First-principles data

compound, symmetry, system, functional, remark, result
HfZr4Zn, P4/mmm, -, PET-OMat-S (machine-learned potential), -, compression modulus 90 GPa
Y2CrMoCSi2, Cm, -, DFT (r2SCAN), -, N(E) within ~0.2 eV of EF 0.307 states/eV per atom
WMo2Te6, P-6m2, -, hybrid DFT (HSE06), -, theoretical band-gap energy 1.27 eV
TiAuNiGa, F-43m, lattice parameters set to TiPdNiGa values, LDA (VWN), -, N(E) within ~0.2 eV of EF 0.590 states/eV per atom; average electron speed at the Fermi level 3.945 10⁵ m/s; maximum site-projected spin moment 0.000 Bohr magnetons
CrCo3, I4/mmm, (001)-plane biaxial strain: -1%, MEAM (force field), -, average volume per atom 11.0 Å3/atom
SnHgZn2S4, I-42m, -, DSH, -, theoretical band-gap energy 2.01 eV
ordered In2.5Al0.5As0.5P3.5, R3m, -, DFT (PBEsol), -, formation energy per atom -0.15 eV atom⁻¹
V5MnCo4, P4/mmm, -, DFT (r2SCAN), doubtful, average volume per atom 12.0 Å3/atom
ordered LaZnAl0.75In0.25, Pm, -0.75% uniaxial strain parallel to [100], DFT (PBEsol), -, N(E) within ~0.4 eV of EF 0.621 states/eV per atom; strain-induced change in total energy 0.313 meV atom⁻¹; uniaxial normal stress (compression negative) -0.612 GPa
TaMo3SSe7, Pm, -, r2SCAN+D3(BJ), -, crystal density 7.119 g/cc; mean NN distance 2.507 Å; a 5.765 Å; lattice constant b 3.327 Å; unit-cell edge length c 12.81 Å; interaxial angle β in the conventional cell 90.14 °
Y3Ru2Al, P4/mmm, on the lattice of Y3Ru2In, PET-OMat-S (machine-learned potential), -, elastic stiffness c44 32.04 GPa; Poisson's ratio (Voigt–Reuss–Hill average) 0.295; longitudinal wave velocity of the polycrystalline aggregate 4.287 km s⁻¹; polycrystalline shear wave velocity 2.313 km s⁻¹; Debye temperature derived from elastic moduli 273.5 K
Cu2As2O2SSe, P4mm, -, r2SCAN+D3(BJ), -, crystal density 6.263 g/cc; mean NN distance 2.228 Å; a 3.604 Å; unit-cell edge length c 8.572 Å; average of the 4 shortest interatomic distances from the As site 2.111 Å
CuIn2Bi, R3m, (0001)-plane biaxial strain: -1.2%, DFT-LDA, -, theoretical band-gap energy 0.00 eV
CrTiNbN3, I4mm, -, DFT-LDA, not the ground state, total magnetic moment per atom 0.31 Bohr magnetons per atom
AuCuFe2O4, P-6m2, (0001)-plane biaxial strain: -2.4%, SCAN+rVV10, -, average volume per atom 11.2 Å3/atom
Ca3MgZn2N2P2, Pm, -, hybrid DFT (HSE06), -, "theoretical direct gap Eg,dir 1.769 eV; median ħω of optical transitions 4.802 eV"